[PBEsol] Sc2Ru2Al in Immm, orthorhombic, (001) in-plane biaxial strain of +0.8%: lowest optical phonon at the zone centre (negative if imaginary) = 113.6 cm⁻¹